defect complex of an oxygen vacancy and an added nitrogen atom near the a-ZrO2/a-Al2O3 heterointerface, 0.1 Å into the amorphous Al2O3 from interface 1
functional: HISS
remark: one site in one model; includes a wider rearrangement of the stack; the same calculation in HSE06 missed its lab check
trap energy E_T − E_V for the +1/-1 transition, with respect to the a-ZrO2 valence band: 3.13 eV